Calculated properties

With r2SCAN+rVV10, we obtain for the reaction S-H* + ZnEt2 → S-ZnEt* + C2H6 (first ligand exchange) on Ge(100)-(2×1):SH,H with one SH and one H per dimer and the SH groups aligned along one side of the row (cell cross-section 1.28 nm² parallel to the surface) (remark: not checked against measurements) an adsorption energy before reaction (negative if bound) of -0.66 eV, a reaction energy (from the separated reactants to the separated products) of -1.83 eV, a reaction energy (from the separated reactants to the separated products, at the best site found) of -1.96 eV, a reaction energy (from the separated reactants to the adsorbed products, before desorption) of -2.05 eV and a desorption energy of the gaseous product of 0.22 eV. With r2SCAN + SOC, we obtain for orthorhombic CaAg$_{2}$ [Imma] (remark: not checked against measurements) a ballistic conductance per area (across the (001) plane) of 0.473 ×10¹⁵ S/m², a ballistic conductance per area (across the (100) plane) of 0.544 ×10¹⁵ S/m², a ballistic conductance per area (across the (010) plane) of 0.410 ×10¹⁵ S/m², a ballistic conductance per area (across the (110) plane) of 0.538 ×10¹⁵ S/m², a ballistic conductance per area (across the (101) plane) of 0.537 ×10¹⁵ S/m² and a ballistic conductance per area (across the (011) plane) of 0.440 ×10¹⁵ S/m². With r2SCAN on HSE06 geometries, we obtain for Hg incorporated on the Si sublattice (Hg$_{\mathrm{Si}}$) in alpha-quartz SiO$_{2}$ (charge -1, spin 1/2, about C2 symmetry, nucleus: O with 1 Si at 1.58 Å and 1 Hg at 2.20 Å, 2.2 Å from the atom with the most spin, mean of 2 alike) (remark: the sign means little, as η is near 1) a quadrupole coupling eQVzz/h of ¹⁷O of -4.92 MHz. Calculations on the Li-vacancy pair (Li$_{\mathrm{Ga}}$–V$_{\mathrm{O}}$) in beta-Ga$_{2}$O$_{3}$ [C2/m] (0 charge state, on the oxygen site coordinated by 3 Ga at 1.84 to 1.94 Å and the gallium site coordinated by 4 O at 1.84 to 1.87 Å) with r2SCAN yield a Bader charge of O (one atom 3.9 Å from the defect's centre) of -1.31 e, a Bader charge of O (one atom 4.0 Å from the defect's centre) of -1.30 e and a Bader charge of O (one atom 4.1 Å from the defect's centre) of -1.30 e. Calculations on an isolated Pt adatom on strained Au(111) (in-plane ε$_{xx}$ = ε$_{yy}$ = −1.5%) with r2SCAN+rVV10 yield a distance to the nearest Au atom (at its lowest site) of 2.59 Å, a height above the clean surface's outermost atom (at its lowest site) of 1.86 Å, a Bader charge (at its lowest site) of -0.15 e, a magnitude of its Hirshfeld spin moment (at its lowest site) of 0.00 μB and an energy in the hcp hollow less that in the fcc hollow of 0.093 eV. With DD-PBE0 on HSE06 geometries, we obtain for the O-O pair (O$_{\mathrm{i}}$–O$_{\mathrm{i}}$) in orthorhombic HfO$_{2}$ [Pca2$_{1}$] (charge -1, spin 1/2, about C1 symmetry, nucleus: Hf with 9 O at 2.03 to 2.85 Å, 2.08 Å from the atom with the most spin) (remark: this charge is never the stable one; the electron may be partly the host's own) a net spin on the atom (in its Voronoi cell) of -0.013 electrons. Calculations on the reaction Ir(EtCp)(chd)* → Ir(chd)* + (EtCp)* on Ir(211) precovered with 1.6 (EtCp) per nm² (1.82 nm² cell, chd: 1,3-cyclohexadiene) with rev-vdW-DF2 (remark: this method missed its lab check on clean surfaces' barriers; an adsorbate's ring lies on the surface, and has nearly left its metal; the barrier may be far too high, as the path may not begin at the reactant's lowest pose) yield an activation barrier from the adsorbed reactant of 0.88 eV. With HSE06 on r2SCAN geometries, we obtain for a Zn atom (with a share of the trapped electrons; neighbours O at 1.90 and 1.94 Å; nearest metal Ga at 2.42 Å; 1.59 Å from the defect) at an O vacancy (charge 0; the missing O was bonded to 1 Ga and 3 Zn; nearest metals Zn at 1.6 Å, Ga at 1.6 Å, Zn at 2.4 Å, Zn at 2.4 Å and Ga at 3.2 Å) in amorphous Ga-Zn oxide (Ga:Zn = 1:5) (remark: such values missed their lab check; a learned potential made the glass) a quadrupole coupling C_Q of ⁶⁷Zn of 48.7 MHz and a field-gradient asymmetry η of 0.09. With r2SCAN, we obtain for cubic Mo$_{3}$Al [Pm$\bar{3}$n] (Cr$_{3}$Si-type crystal, [010] shear loading on (001), cell otherwise free to relax) a stiffness of the softest long-wavelength acoustic wave (at 28% shear strain) of 26.0 GPa. With G0W0@ωB97X-D3(BJ)//ωB97X-D3(BJ), we obtain for gaseous Pd(allyl)(OH) (name: (allyl)(hydroxo)palladium) (remark: not checked against measurements) a binding energy of occupied level 1 (counted from the highest, with levels of like energy grouped) of 8.6 eV, a binding energy of occupied level 2 (counted from the highest, with levels of like energy grouped) of 9.1 eV, a binding energy of occupied level 3 (counted from the highest, with levels of like energy grouped) of 9.6 eV, a binding energy of occupied level 4 (counted from the highest, with levels of like energy grouped) of 10.0 eV, a binding energy of occupied level 5 (counted from the highest, with levels of like energy grouped) of 10.3 eV and a binding energy of occupied level 6 (counted from the highest, with levels of like energy grouped) of 11.1 eV. With r2SCAN+rVV10//rev-vdW-DF2, we obtain for Al(Me-amd)(C$_{2}$H$_{5}$)$_{2}$ adsorbed on Al/Rh-terminated RhAl(110) (Me-amd: N,N'-dimethylacetamidinate) (remark: the same calculation in rev-vdW-DF2 missed its lab check on binding energies) a harmonic free energy of adsorption at 10 Pa (300 °C) of -0.05 eV and a harmonic free energy of adsorption at 10 Pa (400 °C) of 0.29 eV. Calculations on a C self-interstitial (C$_{\mathrm{i}}$) in cubic C [Fd$\bar{3}$m] (net magnetization 1 μB (q = -1), 0 μB (q = -2), metastable geometry for q = -2) with HISS (remark: one charge would lose its carrier to a band; such values missed their lab check) yield a vertical emission energy if radiative (hole capture at charge -2) of 6.00 eV.